First-principles data

GGA-PBEsol run on PbSnSTe (P21/m) finished: volume = 28 Å³/atom
revM11 run on Bi2CaHfO6 (No. 146), at 6 GPa finished: calculated smallest direct gap = 9.377 eV